DFT results

## zinc-blende ZnSe, pair made of nitrogen substituting for selenium and a vacancy on the selenium sublattice (NSe–VSe), charge -1, atom: Zn with 1 N at 1.91 Å and 2 Se at 2.46 Å, 1.9 Å from the defect
HSE06 ΔSCF on r2SCAN geometries results
remark: such values missed their lab check, which had only other elements
core-level Zn 2p binding-energy shift (relative to the perfect crystal): -0.18 eV